1. Sr4BiAsO (I4mm): r2SCAN+rVV10 r2SCAN-BTE κ_l ∥ a at room temperature 2.08 W/m-K, κ_lat,b (300 K, BTE, r2SCAN) 2.08 W/m-K, c-axis phonon thermal conductivity κ_ph at room temperature (Boltzmann transport equation, r²SCAN meta-GGA) 1.53 W/m-K, cutoff MFP giving half of the total lattice thermal conductivity at room temperature by the BTE with the r2SCAN meta-GGA 22.7 nm, directionally averaged lattice thermal conductivity κ_l at room temperature for a monoisotopic composition (Peierls–Boltzmann equation, r2SCAN) 1.90 W/m-K, proportion of heat-carrying phonon scattering due to four-phonon interactions in an r2SCAN BTE calculation at room temperature 10.7 %
2. Zr2MoC3 (zirconium molybdenum carbide) (P-3m1, #164): r²SCAN heat of formation -0.65 eV atom⁻¹
3. GaSiAsSe (P-6m2, #187): vdW-DF3-opt2 heat of formation -0.30 eV atom⁻¹
4. intermetallic Ra2Sn (Fm-3m, #225), (331) surface plane: r²SCAN surface energy per unit area 0.38 J/m^2
5. Li6TaTe3SeI3 (R3, #146): r²SCAN V/N 31.4 Å³/atom
6. Lu2Au3Al5 (Cmc21): r²SCAN bulk modulus B 111 GPa
7. Zr7N8 (zirconium nitride) (Fm-3m, #225): r²SCAN V/N 12.7 Å³/atom
8. NaCoPtO4 (sodium cobalt platinum oxide) (Pnma, #62): r²SCAN D_calc 8.16 g/cm^3, energy relative to the most stable decomposition products 46 meV atom⁻¹, cohesive energy (E_coh) 4.43 eV atom⁻¹
9. Hf3BSe2 (P63/mmc, #194): r²SCAN intrinsic resistivity at 300 K 21.4 micro-ohm cm
10. RhAsTe (P213): r²SCAN modulus of rigidity (G) 84 GPa, modulus of elasticity 208 GPa
11. GdB3O6 (R3c): r²SCAN largest atom-resolved magnetic moment 6.86 μ_B, saturation magnetisation μ_0M_s 0.00 T, energy by which FM order is favored over the best competing order -1.4 meV per magnetic atom
12. Na2TlW2Mo2O12 (P42/nnm, #134): PBEsol net spin moment 0.00 μB/atom